Task: estimate the r2SCAN+rVV10+SOC result for Ta3VGa4 (Cm) (remark: doubtful: it includes the strain energy of another functional's geometry).
Answer: formation energy referenced to the Cmcm phases of TaGa and VGa 43.35 meV/atom